r2SCAN+rVV10 run on monoclinic Y6Te2S [C2/m, No. 12] finished: mean interband ε2 from 800 to 2500 nm = 24
r2SCAN run on orthorhombic Au10AgSr [Pmmm, No. 47] finished: mean interband ε2 from 800 to 2500 nm = 27
r2SCAN run on monoclinic RhBiTe [P21/c, No. 14] finished: mean interband ε2 from 800 to 2500 nm = 18
r2SCAN run on orthorhombic Al3InNb12 [Pmmm, No. 47] finished: mean interband ε2 from 800 to 2500 nm = 48
r2SCAN run on orthorhombic PtRhRuW [Pmmm, No. 47] finished: mean interband ε2 from 800 to 2500 nm = 56
r2SCAN run on tetragonal Cu3MgLa2Ge4 [P-4m2, No. 115] finished: mean interband ε2 from 800 to 2500 nm = 28
r2SCAN run on orthorhombic PdNiLa2Si4 [Amm2, No. 38] finished: mean interband ε2 from 800 to 2500 nm = 23
r2SCAN run on orthorhombic Pt2RhNi [Cmmm, No. 65] finished: mean interband ε2 from 800 to 2500 nm = 57
r2SCAN run on tetragonal Ga3Rh4Hf [P4/mmm, No. 123] finished: mean interband ε2 from 800 to 2500 nm = 21
r2SCAN run on Nb6C3N [R3] finished: mean interband ε2 from 800 to 2500 nm = 35
r2SCAN run on tetragonal Al6Au2Ba2Si3 [I4mm, No. 107] finished: mean interband ε2 from 800 to 2500 nm = 37
r2SCAN run on tetragonal Fe2MnCr [P4mm, No. 99] finished: mean interband ε2 from 800 to 2500 nm = 44